formula  symmetry  system  functional  migration energy for three-dimensional diffusion [eV]
orthorhombic perovskite SrHfO$_3$  Pnma, orthorhombic  vacancy-mediated O self-diffusion, ion charge: -2, path: the easiest that leads in all three directions  r2SCAN on a learned potential's paths  0.71